First-principles data

Q: What does rev-vdW-DF2 give for Hf substituting for one Si atom in the top layer of the Ni/Si-terminated NiSi(111) surface (indices refer to a cell with b < a < c)?
A: The Hf height above the topmost atoms of the clean surface is 0.23 Å, the distance of Hf from the ideal lattice position is 0.41 Å, the closest hafnium–nickel contact distance is 2.47 Å, the closest hafnium–silicon contact distance is 2.79 Å, the net Bader charge of Hf is 1.34 e and the maximum host-atom displacement Δr_max is 0.27 Å.

Q: What does rev-vdW-DF2 give for Hf substituting for one Ru atom at a depth of 0.2 Å in Ru/Si-terminated RuSi(110) (CsCl structure)?
A: The Hf height above the topmost atoms of the clean surface is 0.15 Å, the distance of Hf from the ideal lattice position is 0.32 Å, the closest hafnium–silicon contact distance is 2.73 Å, the closest hafnium–ruthenium contact distance is 2.92 Å, the net Bader charge of Hf is 1.36 e and the maximum host-atom displacement Δr_max is 0.33 Å.

Task: estimate the rev-vdW-DF2 result for Hf substituting for one Ir atom at a depth of 4.4 Å in Al/Ir-terminated IrAl(110).
Answer: Hf height above the topmost atoms of the clean surface -4.23 Å, distance of Hf from the ideal lattice position 0.20 Å, closest hafnium–iridium contact distance 2.77 Å, closest hafnium–aluminum contact distance 2.77 Å, net Bader charge of Hf 1.31 e and maximum host-atom displacement Δr_max 0.31 Å